Simulation summary

r²SCAN run on WF4 [P-1] finished: density = 6.40 g/cm³, energy above competing phases = 158 meV/atom, cohesive energy = 4.82 eV/atom; vs measured: WF4 (phase not stated): cohesive energy 4.93 eV per atom (heats of formation)
PBEsol run on Nb2BC [Cmcm] finished: density = 7.67 g/cm³, energy above competing phases = 30 meV/atom, states at Fermi level = 0.35 per eV per atom
r²SCAN run on SnMnAs2 [I-42d] finished: density = 5.10 g/cm³, energy above competing phases = 28 meV/atom, cohesive energy = 3.29 eV/atom
r²SCAN run on B4O3N2 [Cmcm] finished: density = 2.25 g/cm³, energy above competing phases = 41 meV/atom, cohesive energy = 6.72 eV/atom
r²SCAN run on TiMg6O8 [Cmcm] finished: density = 3.60 g/cm³, energy above competing phases = 30 meV/atom, cohesive energy = 5.54 eV/atom
r2SCAN+rVV10 run on Zn2MgO3 [Cmc2_1] finished: density = 4.80 g/cm³, energy above competing phases = 41 meV/atom, cohesive energy = 4.37 eV/atom
r²SCAN run on Al13Mo5 [C2/m] finished: density = 5.14 g/cm³, energy above competing phases = 18 meV/atom, cohesive energy = 4.51 eV/atom, states at Fermi level = 0.31 per eV per atom
r²SCAN run on Al2TiO5 (dialuminium titanium pentaoxide) [Cc] finished: density = 4.05 g/cm³, energy above competing phases = 22 meV/atom, cohesive energy = 6.55 eV/atom; vs measured: Al2TiO5 (Cmcm): density 3.77 g/cm³ (theoretical density)
r²SCAN run on Al15BeCo16 [Cmmm] finished: density = 6.28 g/cm³, energy above competing phases = 6 meV/atom, cohesive energy = 4.67 eV/atom, states at Fermi level = 0.18 per eV per atom
r²SCAN run on Ni12La5CsGe12 [P4/mmm] finished: density = 7.24 g/cm³, energy above competing phases = 70 meV/atom, cohesive energy = 4.66 eV/atom, states at Fermi level = 0.68 per eV per atom
r²SCAN run on PtGe2 (platinum digermanide) [Fm-3m] finished: density = 10.38 g/cm³, energy above competing phases = 67 meV/atom, cohesive energy = 4.75 eV/atom, states at Fermi level = 0.37 per eV per atom
r2SCAN+rVV10 run on Hf11LiRb3Te24 [P-1] finished: density = 6.63 g/cm³, cohesive energy = 4.56 eV/atom
r²SCAN run on TaHfZn3La3O12 [Ia-3] finished: density = 7.16 g/cm³, cohesive energy = 6.33 eV/atom
r²SCAN run on Hf2Se (dihafnium selenide) [P6_3/mmc] finished: density = 11.56 g/cm³, energy above competing phases = -43 meV/atom, cohesive energy = 6.02 eV/atom, states at Fermi level = 0.35 per eV per atom
r²SCAN run on Cu2Mg2(SO4)3 [Pbcn] finished: density = 3.30 g/cm³, energy above competing phases = 57 meV/atom, cohesive energy = 4.53 eV/atom
r²SCAN run on Be2AuCu2 [I4/mmm] finished: density = 10.14 g/cm³, cohesive energy = 3.84 eV/atom, states at Fermi level = 0.20 per eV per atom